dissociation of adsorbed MoCl4 into adsorbed MoCl3 and Cl on I-covered, Si-terminated tetragonal MoSi2(112) (5.6 I nm⁻²), A = 1.24 nm²; rev-vdW-DF2 (remark: the barrier may be too high, as the path starts above the reactants' lowest state; the saddle has no imaginary mode on a rigid slab; the surface itself rearranges; the layer rearranges into a higher form than its reference, and a lower one may exist; the search may have missed a lower arrangement of the layer); Mo-Cl distance in the transition state (breaking bond) 2.68 Å; net Bader charge on the adsorbate in the transition state -1.62 e; zero-point correction to the forward barrier 0.00 eV